Simulation summary

- Si in place of one Mo atom 2.3 Å below the Mo/Si-terminated tetragonal MoSi2(110) surface, Si moves off-site on relaxation: rev-vdW-DF2 (remark: metastable, as a structure with a displaced host atom lies lower) Si height above the topmost atoms of the clean surface -1.49 Å, Si displacement from the ideal lattice site 0.81 Å, r(Si–Si) to the nearest neighbouring Si atom 2.51 Å, d_min(Si–Mo) 2.60 Å, Bader charge on Si 0.01 e, Δr_max (host atoms) 0.61 Å
- Si in place of one Ir atom 0.8 Å below the Si-terminated IrSi(011) surface, axes b < a < c: rev-vdW-DF2 (remark: metastable, as the impurity lies lower away from the site) Si height above the topmost atoms of the clean surface -0.86 Å, Si displacement from the ideal lattice site 0.45 Å, r(Si–Si) to the nearest neighbouring Si atom 2.45 Å, d_min(Si–Ir) 2.61 Å, Bader charge on Si 0.45 e, Δr_max (host atoms) 0.54 Å
- Si in place of one Rh atom 0.5 Å below the Si-terminated MnP-type RhSi(011) surface, c > a > b cell setting, Si does not stay on the site when relaxed: rev-vdW-DF2 Si height above the topmost atoms of the clean surface 0.24 Å, Si displacement from the ideal lattice site 0.95 Å, d_min(Si–Rh) 2.40 Å, r(Si–Si) to the nearest neighbouring Si atom 2.45 Å, Bader charge on Si 0.24 e, Δr_max (host atoms) 0.34 Å
- single silicon solute atom on a substitutional site 4.6 Å below the (111) surface of platinum: rev-vdW-DF2 Si height above the topmost atoms of the clean surface -4.49 Å, Si displacement from the ideal lattice site 0.09 Å, d_min(Si–Pt) 2.63 Å, Bader charge on Si 1.04 e, Δr_max (host atoms) 0.10 Å